| Formula | Space group | Case | Functional | Shear modulus G [GPa] | Young modulus [GPa] |
|---|---|---|---|---|---|
| hexagonal NiAl2 | P-62m | - | r2SCAN | 58.9 | 155 |
| Sm2TiN3 | P-3m1 | - | PBE | 110 | 273 |
| cubic cesium thallium trichloride | Fm-3m | - | r2SCAN+rVV10 | 8 | 21 |
| tetragonal MgIr2Ga4 | P4/mmm | - | r2SCAN | 47.6 | 129 |
| orthorhombic TaRuSi | Ima2 | - | PBE | 90.2 | 241 |
| tetragonal Nb3Ga2 | P4/mbm | - | PBE | 98 | 246 |
| cubic Li2AuSn | F-43m | - | r2SCAN | 28 | 73 |
| hexagonal LaAuIn | P-62m | - | r2SCAN | 34 | 90 |
| EuNi2P2 | I4/mmm | - | r2SCAN | 78 | 191 |
| cubic NiPtAl2 | Fm-3m | - | PBE | 46.4 | 128 |
| cubic ScCuGe | F-43m | - | r2SCAN | 65 | 162 |
| monoclinic V4CNH2 | P2/c | - | r2SCAN | 167 | 417 |
| Th4U3Tc3 | P63mc | - | r2SCAN | 25 | 67 |
| orthorhombic ScBC | Cmcm | - | r2SCAN | 105 | 257 |
| orthorhombic strontium metavanadate | Cmc2_1 | spin-unpolarized | r2SCAN+rVV10 | 51.3 | 130 |
| orthorhombic Li2(N3)Cl | Ibam | - | PBE | 9 | 25 |